Simulation summary

## a free-standing (110) film of 6 cation layers cut from tetragonal (P42/nmc) Hf0.5Zr0.5O2, indexed on a 3.6 × 3.6 × 5.2 Å cell, Hf and Zr in alternate planes, with 1 HF taken up on each face per 26 Å² cell
r2SCAN+rVV10 results
remark: not checked against measurements; it may have no barrier to the lower form; sensitive to the arrangement of H; only metastable
abs. face-to-face vacuum-level offset: 0.01 eV
IP − IP_bare (each from the bulk valence band edge and averaged over both faces): -0.04 eV

## a free-standing (110) film of 8 cation layers cut from polar orthorhombic (Pca21) HfO2, polar axis c, with 1 NH3 taken up on each face per 36 Å² cell
PBEsol on r2SCAN+rVV10 geometries results
remark: not checked against measurements; sensitive to the arrangement of H
abs. face-to-face vacuum-level offset: 0.01 eV